Ag2 O4 Ru1 Zn1 [C2/m, No. 12] by r²SCAN → mass density 7.47 g/cc, decomposition energy ΔEd (compound minus competing phases) 31 meV/atom, crystal binding energy relative to isolated atoms 3.99 eV atom⁻¹
Fe4 Ni3 Pt1 Si16 [I4/mmm, No. 139] by r²SCAN → mass density 5.52 g/cc, decomposition energy ΔEd (compound minus competing phases) 42 meV/atom, crystal binding energy relative to isolated atoms 5.00 eV atom⁻¹, DOS(EF) 0.33 per eV per atom
Mn2 Mo1 Si1 [Fm-3m, No. 225] by GGA-PBEsol → mass density 8.30 g/cc, decomposition energy ΔEd (compound minus competing phases) 29 meV/atom, DOS(EF) 0.53 per eV per atom
Hf1 Ru2 Te6 [P21/c, No. 14] by r²SCAN+rVV10 → mass density 8.35 g/cc, decomposition energy ΔEd (compound minus competing phases) 76 meV/atom, crystal binding energy relative to isolated atoms 4.43 eV atom⁻¹, DOS(EF) 0.03 per eV per atom
PuCmFe4 [R-3m, No. 166] by r²SCAN → mass density 12.01 g/cc, decomposition energy ΔEd (compound minus competing phases) 23 meV/atom, crystal binding energy relative to isolated atoms 4.26 eV atom⁻¹, DOS(EF) 0.94 per eV per atom
HfZrSnO6 [P21/c] by r²SCAN+rVV10 → mass density 7.67 g/cc, decomposition energy ΔEd (compound minus competing phases) 44 meV/atom, crystal binding energy relative to isolated atoms 6.85 eV atom⁻¹
Au2 Ca1 Mo4 [R-3m, No. 166] by r²SCAN → mass density 10.40 g/cc, decomposition energy ΔEd (compound minus competing phases) 64 meV/atom, crystal binding energy relative to isolated atoms 4.76 eV atom⁻¹, DOS(EF) 0.50 per eV per atom
La1 Mg3 N3 [P63/mmc, No. 194] by r²SCAN+rVV10 → mass density 4.24 g/cc, decomposition energy ΔEd (compound minus competing phases) 74 meV/atom, crystal binding energy relative to isolated atoms 4.51 eV atom⁻¹
As1 F1 O4 V1 [Pnma, No. 62] by r²SCAN+U+rVV10 → mass density 3.95 g/cc, decomposition energy ΔEd (compound minus competing phases) 13 meV/atom
Ca4O3 [P-3] by r²SCAN → mass density 2.83 g/cc, decomposition energy ΔEd (compound minus competing phases) 54 meV/atom, crystal binding energy relative to isolated atoms 5.11 eV atom⁻¹, DOS(EF) 0.15 per eV per atom
Ga3P4 [Cm] by r²SCAN+rVV10 → mass density 3.99 g/cc, decomposition energy ΔEd (compound minus competing phases) 32 meV/atom, crystal binding energy relative to isolated atoms 3.73 eV atom⁻¹, DOS(EF) 0.00 per eV per atom
Rh1 S4 V1 [P2/m, No. 10] by r²SCAN+rVV10 → mass density 4.54 g/cc, decomposition energy ΔEd (compound minus competing phases) 47 meV/atom, crystal binding energy relative to isolated atoms 4.63 eV atom⁻¹, DOS(EF) 0.22 per eV per atom
Al1 Ga1 O5 Pt1 [P-1, No. 2] by r²SCAN → mass density 7.74 g/cc, decomposition energy ΔEd (compound minus competing phases) 24 meV/atom, crystal binding energy relative to isolated atoms 5.19 eV atom⁻¹
O7 P2 Si1 [C2/c, No. 15] by r²SCAN → mass density 3.45 g/cc, decomposition energy ΔEd (compound minus competing phases) 37 meV/atom, crystal binding energy relative to isolated atoms 5.60 eV atom⁻¹ [measured: O7 P2 Si1 (AIII, monoclinic, P21/c): density 3.046 g/cm³ (single crystal, X-ray density, X-ray diffraction)]
ScFe2GeC [Cmcm] by r²SCAN → mass density 6.14 g/cc, crystal binding energy relative to isolated atoms 5.28 eV atom⁻¹, DOS(EF) 0.321 per eV per atom
O2 Zr3 [P6/mmm, No. 191], no spin by r²SCAN → mass density 6.86 g/cc, crystal binding energy relative to isolated atoms 6.83 eV atom⁻¹, DOS(EF) 0.287 per eV per atom